First-principles data

monoclinic HfO2 [P21/c], interstitial N next to interstitial N, charge +1, spin 1/2, about C1 symmetry, nucleus: O with 1 N at 1.38 Å and 3 Hf at 2.12 to 2.52 Å, 1.38 Å from the atom with the most spin / HSE06 (remark: this charge is never the stable one) / net p spin on the atom (in its PAW sphere) 0.088 electrons